At the r2SCAN ΔSCF level, a Si atom (bonded to 2 O at 1.63 to 1.71 Å, 1 N at 1.76 Å and 1 Si at 2.56 Å; 1.4 Å from the defect's centre; 2.0 Å into the amorphous SiO2 from the electrode's outer plane) at an O vacancy (2.0 Å into the amorphous SiO2 from the electrode's outer plane) in a stack of TiN(001)/a-SiO2/TiN(001) stack with 1.7 extra O atoms per nm² (remark: atoms' shifts narrowly missed their lab check; one small model of the interface; the oxide's binding energies are probably too high) shows a Si 2p XPS peak position in binding energy (EF = 0, calibrated to one measured peak) of 102.39 eV.